Simulation summary

At the PBEsol level, a (100) film of SrInN (about 10 Å thick (on the ordered crystal's own axes), with Ag for the outermost In) shows an average DOS within approximately ±0.2 eV of the Fermi level of 0.673 states/eV per atom. According to HSE06, a (001)-oriented film of TiPdP (about 11 Å thick (on the ordered crystal's own axes)) has an average DOS within approximately ±0.2 eV of the Fermi level of 0.520 states/eV per atom. According to r2SCAN, the (10-10) CoSn surface [P6_3/mmc] (6.7 Å film) has an average DOS within approximately ±0.2 eV of the Fermi level of 0.879 states/eV per atom. According to HISS, the (11-20) ScZnIn surface [P6_3mc] (4.5 Å film) has an average DOS within approximately ±0.2 eV of the Fermi level of 0.426 states/eV per atom. At the SOGGA level, the (001) YbNiGa surface [Pnma] (3.7 Å film) shows an average DOS within approximately ±0.2 eV of the Fermi level of 0.676 states/eV per atom. At the LDA level, the (001) YNiAu surface [P2_1/c] (3.4 Å film) shows an average DOS within approximately ±0.2 eV of the Fermi level of 0.666 states/eV per atom. According to TM, TaNbGe4 [C2/m] has an average DOS within approximately ±0.2 eV of the Fermi level of 0.287 states/eV per atom. At the LDA level, the (101) SrNi2Ga2 surface [I4/mmm] (11.5 Å film) shows an average DOS within approximately ±0.2 eV of the Fermi level of 0.573 states/eV per atom. According to PBEsol, a (110)-oriented film of Nb2WMo (about 9 Å thick, with Cr for the outermost Mo) has an average DOS within approximately ±0.2 eV of the Fermi level of 1.009 states/eV per atom, a DOS spin polarization near EF of -3.12 % and a maximum spin magnetic moment on a single atom of 0.716 Bohr magnetons. According to LDA, the (100) RuFeIr3 surface [C2/m] (9.7 Å film) has an average DOS within approximately ±0.2 eV of the Fermi level of 1.190 states/eV per atom, a DOS spin polarization near EF of -0.38 % and a maximum spin magnetic moment on a single atom of 2.466 Bohr magnetons. According to optB88-vdW, the (010) MnPt2Zn8 surface [Immm] (7.0 Å film) (remark: not the ground state) has an average DOS within approximately ±0.2 eV of the Fermi level of 0.433 states/eV per atom, a DOS spin polarization near EF of -17.44 % and a maximum spin magnetic moment on a single atom of 3.764 Bohr magnetons. According to HISS, the (110) Ca3Ga4Si2 surface [C2/m] (7.8 Å film) has an average DOS within approximately ±0.2 eV of the Fermi level of 0.367 states/eV per atom.